We ran LAK on r2SCAN geometries on an O atom (of a hydroxyl; neighbours In at 2.13 Å (which has 5 O), In at 2.16 Å (6 O); H at 0.982 Å; 0.98 Å from the defect) at interstitial H (charge -1; as a hydroxyl; nearest metals Zn at 2.3 Å, In at 2.5 Å, In at 2.6 Å, In at 3.0 Å and Ga at 3.5 Å) in low-density non-crystalline InGaZnO₄ (mass density 5.53 g/cm³) (remark: such values missed their lab check; a learned potential made the glass; metals trap two of the electrons, and in HSE06 such forms are almost never as stable as charge +1; includes a lasting rearrangement of the glass) and found that its NQCC C_Q for ¹⁷O is -5.79 MHz and its quadrupolar asymmetry is 0.67.